Simulation summary

(101) face of alpha-cristobalite SiO₂ carrying 4.9 hydroxyls per square nanometre as single silanols, C atom (in C8H19MoN2S; bonded to 3 H and C; one of 6 alike) of the adsorbed product of the step O-Mo(NtBu)2(NMe2)* + H2S → O-Mo(NtBu)2(SH)* + HNMe2 (earlier: Mo(NtBu)2(NMe2)2 binds at O-H and loses NMe2 as HNMe2), θ = 0.61 nm⁻² | r2SCAN+rVV10 (remark: the product may have lower forms) | C–H bond length: 1.09 Å | r(C-C): 1.53 Å | height along the surface normal, measured from the adsorbate-free slab's topmost heavy atom: 3.0 Å